DFT results

r2SCAN run on Co₃InSn₅ [P6/mmm] finished: plasma frequency ωp = 3.95 eV, Fermi velocity vF (rms) = 4.42 ×10⁵ m/s, ρ0λ product = 15.3 ×10⁻¹⁶ Ω m², lowest plasma frequency ωp = 3.77 eV, ωp,max = 4.28 eV, electrical resistivity times electron mean free path (ρ·λ) for transport along the best axis = 13.6 ×10⁻¹⁶ Ω m²
r2SCAN run on Y3Rh8Sn [R3m] finished: plasma frequency ωp = 3.26 eV, Fermi velocity vF (rms) = 3.10 ×10⁵ m/s, ρ0λ product = 16.3 ×10⁻¹⁶ Ω m², lowest plasma frequency ωp = 2.96 eV, ωp,max = 3.40 eV, electrical resistivity times electron mean free path (ρ·λ) for transport along the best axis = 15.0 ×10⁻¹⁶ Ω m²
r2SCAN+rVV10 run on FeInO [P4/mmm] finished: plasma frequency ωp = 5.08 eV, Fermi velocity vF (rms) = 6.54 ×10⁵ m/s, ρ0λ product = 14.9 ×10⁻¹⁶ Ω m², lowest plasma frequency ωp = 1.70 eV, ωp,max = 6.11 eV, electrical resistivity times electron mean free path (ρ·λ) for transport along the best axis = 10.6 ×10⁻¹⁶ Ω m²
r2SCAN run on Ho₂Al [Pnma] finished: plasma frequency ωp = 2.53 eV, Fermi velocity vF (rms) = 2.97 ×10⁵ m/s, ρ0λ product = 23.8 ×10⁻¹⁶ Ω m², lowest plasma frequency ωp = 2.20 eV, ωp,max = 2.80 eV, electrical resistivity times electron mean free path (ρ·λ) for transport along the best axis = 20.4 ×10⁻¹⁶ Ω m²
r2SCAN run on AgGa₃Sn [P2₁/m] finished: plasma frequency ωp = 6.39 eV, Fermi velocity vF (rms) = 8.99 ×10⁵ m/s, ρ0λ product = 11.5 ×10⁻¹⁶ Ω m², lowest plasma frequency ωp = 5.56 eV, ωp,max = 7.37 eV, electrical resistivity times electron mean free path (ρ·λ) for transport along the best axis = 9.24 ×10⁻¹⁶ Ω m²
r2SCAN run on SrRuAl4 [Pmma] finished: plasma frequency ωp = 4.06 eV, Fermi velocity vF (rms) = 5.32 ×10⁵ m/s, ρ0λ product = 17.1 ×10⁻¹⁶ Ω m², lowest plasma frequency ωp = 2.28 eV, ωp,max = 5.04 eV, electrical resistivity times electron mean free path (ρ·λ) for transport along the best axis = 11.4 ×10⁻¹⁶ Ω m²
r2SCAN run on TbFe₆Ge₆ [Cmcm] finished: plasma frequency ωp = 1.96 eV, Fermi velocity vF (rms) = 2.45 ×10⁵ m/s, ρ0λ product = 33.5 ×10⁻¹⁶ Ω m², lowest plasma frequency ωp = 1.76 eV, ωp,max = 2.24 eV, electrical resistivity times electron mean free path (ρ·λ) for transport along the best axis = 28.0 ×10⁻¹⁶ Ω m²
r2SCAN run on Y₃Zn₂ [P4/mbm] finished: plasma frequency ωp = 2.27 eV, Fermi velocity vF (rms) = 3.41 ×10⁵ m/s, ρ0λ product = 33.8 ×10⁻¹⁶ Ω m², lowest plasma frequency ωp = 1.63 eV, ωp,max = 3.19 eV, electrical resistivity times electron mean free path (ρ·λ) for transport along the best axis = 18.4 ×10⁻¹⁶ Ω m²